r2SCAN run on AlP (F-43m) with Sn on 3.12% of the Al sites (7.6×10²⁰ cm⁻³), periodic array of neutral dopants, at the undoped r2SCAN lattice, no spin-orbit coupling (remark: the same calculation in HSE06 missed its lab check) finished: calculated change in the band gap (undoped host with as many electrons in jellium) = -0.011 eV, optical effective mass (undoped host with as many electrons in jellium) = 0.421 m_e, unscreened plasma energy (undoped host with as many electrons in jellium) = 1.58 eV
r²SCAN on r²SCAN+rVV10 geometries run on 2H-MoTe2:I (P63/mmc, [I] = 2.6×10²⁰ cm⁻³, 1% of Te sites), bulk layered crystal, periodic array of neutral dopants, at the undoped r2SCAN+rVV10 lattice, no spin-orbit coupling (remark: the same calculation in HSE06 missed its lab check) finished: calculated change in the band gap (undoped host with as many electrons in jellium) = -0.001 eV
HSE06 on r²SCAN geometries run on Tl-substituted Si3Ge (P-4m2, 3.12% of Ge atoms replaced, dopant density 3.8×10²⁰ cm⁻³), ordered alloy, periodic array of neutral dopants, at the undoped r2SCAN lattice, no spin-orbit coupling (remark: this method missed its lab check) finished: calculated change in the band gap (undoped host with as many holes in jellium) = -0.011 eV, optical effective mass (undoped host with as many holes in jellium) = 0.328 m_e, unscreened plasma energy (undoped host with as many holes in jellium) = 1.26 eV
r2SCAN run on As-substituted Si3Ge (P-4m2, 0.521% of Si atoms replaced, dopant density 1.9×10²⁰ cm⁻³), ordered alloy, periodic array of neutral dopants, site beside 2 Si and 2 Ge, at the undoped r2SCAN lattice, site symmetry mm2, no spin-orbit coupling (remark: the same calculation in HSE06 missed its lab check; another form is close in energy, and other methods may prefer it) finished: calculated change in the band gap (undoped host with as many electrons in jellium) = 0.001 eV
HSE06 on r²SCAN geometries run on InSb (F-43m) with Mg on 3.12% of the In sites (4.5×10²⁰ cm⁻³), periodic array of neutral dopants, at the undoped r2SCAN+rVV10 lattice, no spin-orbit coupling (remark: this method missed its lab check) finished: calculated change in the band gap (undoped host with as many holes in jellium) = -0.012 eV, rise of the absorption edge (undoped host with as many holes in jellium) = 0.392 eV, optical effective mass (undoped host with as many holes in jellium) = 0.369 m_e, unscreened plasma energy (undoped host with as many holes in jellium) = 1.30 eV
LAK on r²SCAN geometries run on GaP (F-43m) with Se on 1.56% of the P sites (3.9×10²⁰ cm⁻³), periodic array of neutral dopants, at the undoped r2SCAN lattice, no spin-orbit coupling (remark: the same calculation in HSE06 missed its lab check) finished: calculated change in the band gap (undoped host with as many electrons in jellium) = 0.001 eV
r2SCAN run on Nb_Zn-doped MgZnO2 (Pmc2_1, 3.12% of Zn sites, 6.6×10^20 cm^-3), ordered alloy, periodic array of neutral dopants, at the undoped r2SCAN lattice, no spin-orbit coupling (remark: the same calculation in HSE06 missed its lab check) finished: calculated change in the band gap (undoped host with as many electrons in jellium) = -0.014 eV, rise of the absorption edge (undoped host with as many electrons in jellium) = 0.747 eV, optical effective mass (undoped host with as many electrons in jellium) = 0.438 m_e, unscreened plasma energy (undoped host with as many electrons in jellium) = 1.44 eV
r²SCAN on r²SCAN+rVV10 geometries run on 2H-MoSe2 (P63/mmc) with Br on 1% of the Se sites (3.2×10²⁰ cm⁻³), bulk layered crystal, periodic array of neutral dopants, at the undoped r2SCAN+rVV10 lattice, no spin-orbit coupling (remark: the same calculation in HSE06 missed its lab check) finished: calculated change in the band gap (undoped host with as many electrons in jellium) = -0.001 eV
HSE06 on r²SCAN geometries run on crystalline ZnTe (F-43m) containing 6.25 Cl_Te impurities per hundred Te sites (1.1×10²¹ cm⁻³), periodic array of neutral dopants, at the undoped r2SCAN+rVV10 lattice, no spin-orbit coupling (remark: this method missed its lab check) finished: calculated change in the band gap (undoped host with as many electrons in jellium) = -0.024 eV
LAK on r²SCAN geometries run on crystalline BP (F-43m) containing 3.12 S_P impurities per hundred P sites (1.3×10²¹ cm⁻³), periodic array of neutral dopants, at the undoped r2SCAN lattice, no spin-orbit coupling (remark: the same calculation in HSE06 missed its lab check) finished: calculated change in the band gap (undoped host with as many electrons in jellium) = -0.011 eV, optical effective mass (undoped host with as many electrons in jellium) = 0.416 m_e, unscreened plasma energy (undoped host with as many electrons in jellium) = 2.11 eV
TASK on r²SCAN geometries run on InN (P63mc) with Te on 2.78% of the N sites (8.9×10²⁰ cm⁻³), periodic array of neutral dopants, at the undoped r2SCAN lattice, no spin-orbit coupling (remark: the same calculation in HSE06 missed its lab check) finished: calculated change in the band gap (undoped host with as many electrons in jellium) = -0.047 eV, rise of the absorption edge (undoped host with as many electrons in jellium) = 1.662 eV, optical effective mass (undoped host with as many electrons in jellium) = 0.391 m_e, unscreened plasma energy (undoped host with as many electrons in jellium) = 1.77 eV
r2SCAN run on In2O3:Sb (Ia-3, [Sb] = 4.8×10²⁰ cm⁻³, 1.56% of In sites), periodic array of neutral dopants, site beside 6 O, at the undoped r2SCAN lattice, no spin-orbit coupling (remark: the same calculation in HSE06 missed its lab check) finished: calculated change in the band gap (undoped host with as many electrons in jellium) = -0.020 eV, rise of the absorption edge (undoped host with as many electrons in jellium) = 1.206 eV, optical effective mass (undoped host with as many electrons in jellium) = 0.388 m_e, unscreened plasma energy (undoped host with as many electrons in jellium) = 1.84 eV